DFT results

formula, symmetry, system, functional, remark, result
Cu (single atom) / free-standing pristine 1L 1T-HfSe2, -, -, HSE06+rVV10 on r2SCAN+rVV10 geometries, the same calculation in r2SCAN+rVV10 missed its lab check; may not be converged, "E_TS (through-sheet penetration, free atom = 0) -0.24 eV"
"one Ag atom on free-standing monolayer h-BN with a single B vacancy, at 4% biaxial tension", -, -, rev-vdW-DF2 on r2SCAN+rVV10 geometries, the same calculation in r2SCAN+rVV10 missed its lab check, "maximum binding energy over all sites, relative to the free atom (positive = bound) 3.98 eV; E_TS (through-sheet penetration, free atom = 0) -2.72 eV; lowest-energy-site energy with respect to an adatom on the pristine monolayer -3.77 eV; transition-state energy for passing through the sheet, relative to an adatom on the pristine sheet -2.52 eV"
adlayer of atomic Si on Si-terminated PtSi(011) (axes b < a < c), -, 1.58 nm² cell, optB88-vdW//rev-vdW-DF2, not checked against measurements; the surface itself rearranges; lies above a mixture of thinner and denser layers in rev-vdW-DF2, "average formation energy per adsorbate at a coverage of 7.6 nm⁻², relative to gas-phase SiH4 and H2 -0.04 eV"
a single Ru adatom on Co(0001) with Mn in a quarter of its top layer, -, -, transition-state theory on r2SCAN+rVV10 with RPBE's prefactor, not checked against measurements; functionals disagree on its spin; the added element's arrangement is assumed, k_hop per path along the easiest direction (T = 25 °C) 4.7e-08 s⁻¹; k_hop per path along the easiest direction (T = 100 °C) 0.00045 s⁻¹; k_hop per path along the easiest direction (T = 250 °C) 16 s⁻¹; k_hop per path along the easiest direction (T = 400 °C) 5200 s⁻¹
one Ir atom on defect-free freestanding single-layer 1H-TaS2, -, -, r2SCAN+rVV10 on rev-vdW-DF2 geometries, "this method missed its lab check; noisy, as this method makes the sheet falsely magnetic", "maximum binding energy over all sites, relative to the free atom (positive = bound) 5.97 eV; E_TS (through-sheet penetration, free atom = 0) -2.71 eV"
diffusion of the Co self-interstitial along the coincidence interface of CoAl(110) with Si-terminated 3C-SiC(111), -, "matched at 8:11 surface cells, rotated by 12.4°, SiC strained by 3.1% and -3.3%", GGA-PBEsol, the same calculation in r2SCAN missed its lab check; an idealized interface; not relaxed in its magnetic state; the interface was relaxed in a higher electronic state, "defect segregation energy, E_seg, from the CoAl bulk to the boundary (negative for attraction) -4.78 eV"
Ge–Cl bond-breaking reaction in the aqueous acid hydrolysis of Ge(OH)3-Cl by H3O⁺, -, "3 further explicit waters, etchant at 1 mol/L, associative path", B3LYP-D4/C-PCM, "this method missed its lab check; probably too high, as the hydronium must stay beside the bond", Gibbs free energy at 25 °C of the upper point relative to the lower point (points taken from the ωB97M-V barrier) 79.2 kJ mol⁻¹
an isolated pair of neutral F and Y atoms, -, "lowest electronic state found, relative to the separate atoms", scalar-relativistic PBE0, not checked against measurements, energy relative to the separated atoms at R = 0.45 Å 979.4 eV; energy relative to the separated atoms at R = 0.5 Å 731.8 eV; energy relative to the separated atoms at R = 0.6 Å 421.7 eV; energy relative to the separated atoms at R = 0.7 Å 241.5 eV; energy relative to the separated atoms at R = 0.8 Å 138.5 eV; energy relative to the separated atoms at R = 0.9 Å 80.41 eV
reaction Ti(N(CH3)2)2NCl* → Ti(N(CH3)2)2N* + Cl* on N/Ti-terminated TiN(100), -, -, rev-vdW-DF2, -, "breaking Ti-Cl bond distance at the TS 3.94 Å; absolute value of the transition-state imaginary frequency, frozen slab 66 cm-1; net Bader charge on the adsorbate in the activated complex -1.29 e; zero-point energy contribution to the forward activation barrier -0.02 eV"
F2 adsorbed on β-Si3N4(0001) with 6.0 NH2 and 6.0 NH per nm², -, "coverage 0.67 per nm², reacted: split into NH2F (with NH2 from the surface, unbound) and F (on Si), 1 F-F bond opened", r2SCAN+rVV10, -, nonlocal vdW term of the adsorption energy -0.08 eV
phosphorus-doped oxide (PSG) with 1 P per 8 Si (Si32P4O74 cell), -, "reaction P-O + H2O → P-OH + H-O of one molecule with one P-O bond, lowest found in a search over such bonds", rev-vdW-DF2 on r2SCAN+rVV10 geometries, the same calculation in r2SCAN+rVV10 missed its lab check on reaction energies; the glass is a bond-switching model, "reaction energy ΔE referenced to the isolated molecule and the bare glass, negative if favorable -0.70 eV"
"GaN (wurtzite), In content 8.33% of cation sites", -, "(0001) film at -2% biaxial strain, one quasi-random Ga44In4N48 cell", r2SCAN+rVV10, not checked against measurements, "ε_⊥^S (static, E ⊥ c) 9.31; static dielectric tensor component ε_33 at fixed strain 10.61"
"O-covered Cu(110) at a coverage of 8.4 O atoms/nm², starting from the clean surface", -, 0.72 nm² cell, RPBE//r2SCAN+rVV10, "a rebuilt layer, which a real surface needn't reach; r2SCAN+rVV10 missed its lab check on level shifts", φ 4.52 eV; shift in work function (ΔΦ) caused by the surface modification 0.22 eV
R3m InGaZnO4 with 2.78% of the O atoms replaced by F (1.4×10²¹ cm⁻³), -, "crystal with Ga and Zn in separate layers, periodic array of neutral dopants, site beside 1 Ga and 3 Zn, at the undoped r2SCAN lattice, site symmetry m, no spin-orbit coupling", TASK on r2SCAN geometries, "not checked against measurements; another form is close in energy, and other methods may prefer it", E_F − E_C (undoped host with the same number of electrons in jellium) 1.262 eV
LuNiB4, Pbam, "r2SCAN structure, axes c < a < b", r²SCAN, -, "specific Sharvin conductance, (001) plane 0.587 ×10¹⁵ S/m²; specific Sharvin conductance, (100) plane 0.413 ×10¹⁵ S/m²; specific Sharvin conductance, (010) plane 0.299 ×10¹⁵ S/m²; specific Sharvin conductance, (110) plane 0.384 ×10¹⁵ S/m²; specific Sharvin conductance, (101) plane 0.552 ×10¹⁵ S/m²; specific Sharvin conductance, (011) plane 0.573 ×10¹⁵ S/m²"
a-InGaZnO (In:Ga:Zn = 2:1:1), -, "O atom (bonded to 4 In; 2.86 Å from the defect) at an O vacancy holding two H (charge +2; as one H on metal and a hydroxyl; the missing O was bonded to 2 In and 2 Zn; nearest metals Zn at 1.9 Å, In at 2.2 Å, In at 2.2 Å, Zn at 2.6 Å and Zn at 3.5 Å)", r²SCAN, "such values missed their lab check; a learned potential made the glass; the sign means little, as η is near 1", ¹⁷O C_Q 2.06 MHz; η (EFG) 1
cubic Sc2O3, Ia-3, "Cu substituting for Sc (Cu_Sc), on the 8a site with 6 O neighbours at a mean 2.12 Å, with the pure elements as reservoirs", HSE06, a hybrid suits this metal reservoir poorly; not checked against measurements, formation energy with the Fermi level at midgap 8.11 eV; preferred defect charge q with the electron chemical potential at mid-gap -1 e; formation energy in the +2 charge state with the Fermi level at the valence band maximum 8.58 eV; formation energy in the +1 charge state with the Fermi level at the valence band maximum 8.83 eV; formation energy in the 0 charge state with the Fermi level at the valence band maximum 9.19 eV; formation energy in the -1 charge state with the Fermi level at the valence band maximum 10.96 eV
"P21/c Hf0.5Zr0.5O2 with 12.5% of the cations replaced by Y, charge-balanced by O vacancies at 3.12% site concentration", -, "stress-free, one quasi-random Hf14Zr14Y4O62 cell", r2SCAN+rVV10, not checked against measurements, "isotropic aggregate bulk modulus, (K_V + K_R)/2 186 GPa; arithmetic mean of the Voigt and Reuss shear moduli 89 GPa"
"Ir/TaN/Ir trilayer of fcc Ir(111) and N-terminated rock-salt TaN(111), 7 atomic planes thick", -, "listed from the bottom up, matched at 4:3:4 surface cells, strained by up to 0.7%, each crystal's close-packed rows turned from the last one's by 30° then 30°, the two leads twinned", PBEsol + Landauer transport, the same calculation in r2SCAN missed its lab check on sharp joins of pure metals; an idealized interface; a lower structure may exist, area-normalized resistance 2.68 fΩ m²; electron reflection coefficient R (mean) 83.6 %; area-normalized Landauer conductance 0.3117 ×10¹⁵ S/m²
gaseous WOBr⁺, -, cation of: bromooxotungsten, ωB97M-V//ωB97X-D3(BJ), -, ground-state multiplicity 3
a-InGaZnO (In:Ga:Zn = 1:3:6), -, "H atom (neighbours Zn at 1.74 Å (which has 3 O), Zn at 1.75 Å (3 O); nearest O at 2.42 and 2.45 Å) with the most spin in its sphere at interstitial H (charge 0; as H on metal; nearest metals Zn at 1.7 Å, Zn at 1.7 Å, Ga at 2.8 Å, Zn at 2.8 Å and Zn at 3.1 Å)", HSE06 on r2SCAN geometries, a learned potential made the glass; the structure isn't a minimum in HSE06; this form is never the stable one in HSE06, isotropic ¹H HFCC 800 MHz; ¹H HFCC (smallest-magnitude principal component) 797 MHz; principal ¹H hyperfine coupling constant of intermediate magnitude 799 MHz; ¹H hyperfine interaction along the principal axis of strongest coupling 804 MHz
"EtNH2 adsorbed on hydroxylated anatase TiO2(001), with 4.7 terminal OH per nm²", -, "coverage 0.78 per nm², reacted: C2H8N (with H from the surface, unbound)", RPBE-D3//r2SCAN+rVV10, not checked against measurements; the real surface's reconstruction is left out; other products may be lower, "ΔE_ads, reactive, from the gas phase (exothermic < 0) -1.27 eV"
quartz (SiO2), P3_221, "Y substituting for Si (Y_Si), charge 0, spin 1/2, about C1 symmetry, nucleus: O with 1 Si at 1.67 Å and 1 Y at 2.59 Å, with the most spin", r2SCAN on HSE06 geometries, -, ¹⁷O quadrupole coupling constant -14.3 MHz; atomic spin population (Voronoi partitioning) 0.855 electrons
MoI4 on Si-terminated tetragonal MoSi2(112), -, -, rev-vdW-DF2, "this method missed its lab check; some starts fell apart, so it may be short-lived", "E_ad (negative = bound) -3.43 eV; energy of formation from Mo(s), HI(g) and H2(g) -4.38 eV"
Mg4Rh7As6, Im-3m, r2SCAN structure, LAK + Boltzmann transport with a constant mean free path, the same calculation in r2SCAN missed its lab check, n_H(295 K) from the magnitude of the mean Hall coefficient 1.35 ×10²² cm⁻³; carrier Hall mobility normalised to a mean free path of 1 nm at 295 K 1.63 cm²/Vs
"P21/c ZrO2 with 3.12% of the cations replaced by Ca, charge-balanced by O vacancies at 1.56% site concentration", -, "clamped to the polar phase's (001) plane at -2% biaxial strain, in its own lowest orientation, one quasi-random Zr31CaO63 cell", GGA-PBEsol, not checked against measurements, film energy relative to the polar orthorhombic phase (Pca2_1) film -33.2 meV per formula unit
CH3C(O)CHC(CH2)O dissociation into CH3C(CH)O and CH2CO on the Si-terminated (011) surface of MnP-type RhSi (lattice axes b < a < c), -, -, r2SCAN+rVV10//rev-vdW-DF2, not checked against measurements, energy of reaction with all species adsorbed separately 0.34 eV
"Si0.5Ge0.5(100)-(2×1), with one H on each dimer atom", -, "reaction Si-H* + BCl3 → Si-BCl2* + HCl (ligand exchange on a hydrogen-ended surface), 1.22 nm² cell", r2SCAN+rVV10, one random arrangement of the alloy, "ZPE correction to the activation barrier, relative to the adsorbed state -0.07 eV; ΔZPE of the transition state relative to the separated reactants -0.06 eV; change in the pre-reaction adsorption energy on including ZPE 0.01 eV; zero-point vibrational energy (ZPVE) correction to the reaction energy between separated reactants and separated products -0.04 eV"
two-atom system of uncharged He and I in free space, -, "lowest electronic state found, positive if the I end is positive", scalar-relativistic r2SCAN, -, electric dipole moment at an internuclear distance of 0.35 Å 0.43 D; electric dipole moment at an internuclear distance of 0.4 Å 0.78 D; electric dipole moment at an internuclear distance of 0.45 Å 0.56 D; electric dipole moment at an internuclear distance of 0.5 Å 3.48 D; electric dipole moment at an internuclear distance of 0.6 Å 3.22 D; electric dipole moment at an internuclear distance of 0.7 Å 2.58 D
clean Ru(0001) surface, -, "reaction [C4H7O]* + Ru(chd)(CO)3 → [C4H7O]Ru(chd)(CO)2* + CO (Ru(chd)(CO)3 = tricarbonyl(1,3-cyclohexadiene)ruthenium) at a full inhibitor layer of butanal (bound by butanal → C4H7O* + ½ H2; 3.8 per nm²), less one molecule per cell,, 1.57 nm² cell", optB88-vdW//r2SCAN+rVV10, not checked against measurements; the top may be a constrained point on the way into the layer, transition-state energy relative to the separated reactants -0.05 eV
gaseous InH⁺, -, "doublet, cation of: indium monohydride", ωB97X-D3(BJ), -, r(In-H) 1.810 Å
regular network Al-O bond near the interface of a-InGaZnO4 with an a-Al2O3 overlayer, -, "0.3 Å into the amorphous InGaZnO4 from interface 1, total charge 0, reaction: among the atoms of Al-O + HF, a step that breaks In-O, In-O, In-O, In-O, In-O, O-Al and O-H and forms In-F, In-O, In-O, In-O, In-O, O-Al and O-H", RPBE, one path at one site in one model; a more direct path may be much lower; may include a change elsewhere in the stack; not checked against measurements, activation barrier in the forward direction 1.64 eV; reverse barrier 1.39 eV